With r²SCAN+rVV10, we obtain for monoclinic TiNb2Se6 (#12) a bulk modulus B of 42 GPa.
With r2SCAN, we obtain for orthorhombic Ca2Ni3SnGe (#51) a bulk modulus B of 77 GPa.
With r²SCAN+rVV10, we obtain for rhombohedral InHf4Te8 (#166) a bulk modulus B of 21 GPa.
Calculations on rhombohedral Ba2NiRuO6 (#166) with r²SCAN+U yield a bulk modulus B of 120 GPa.
Calculations on monoclinic Cs2SiSe4 (#12) with r²SCAN+rVV10 yield a bulk modulus B of 17 GPa.
With r2SCAN, we obtain for cubic ZnAl5S8 (#216) a bulk modulus B of 93 GPa.
Calculations on Y6As2P3Te (C2/m) with r2SCAN yield a bulk modulus B of 84 GPa.
Calculations on hexagonal TaNb2B6 (#191) with r2SCAN yield a bulk modulus B of 303 GPa.